Task: estimate the r²SCAN result for the (10-1) facet of Zr$_4$Co$_2$In$_4$Sn [#10] (terminated by In over In).
Answer: work function 4.5 eV

Q: What does r²SCAN give for the (101) facet of YTi$_2$Al$_4$ [#139] (terminated by 2 Al over Ti)?
A: The work function is 4.5 eV.

Task: estimate the r²SCAN result for the (210) facet of VIrSi [#62] (terminated by Si over V).
Answer: work function 4.7 eV

Task: estimate the r²SCAN result for the (100) surface of B2 ZrCo [Pm-3m] (ending in Zr over Co).
Answer: work function 4.0 eV

Q: What does r²SCAN give for the (10-10) surface of ErCuIn [P-62m] (ending in In over Cu)?
A: The work function is 4.4 eV.

Q: What does r²SCAN give for the (100) facet of Fe$_{13}$Ge$_3$ [#221] (terminated by Fe$_2$Ge$_2$ over 4 Fe)?
A: The work function is 3.9 eV.

Q: What does r²SCAN give for the (011) facet of Ca$_{12}$Zn$_5$In [#71] (terminated by Zn over 2 Ca)?
A: The work function is 2.9 eV.

Q: What does r²SCAN give for the (100) facet of Ag$_5$SiO$_4$ [#58] (terminated by 2 Ag over Ag$_2$O)?
A: The work function is 4.7 eV.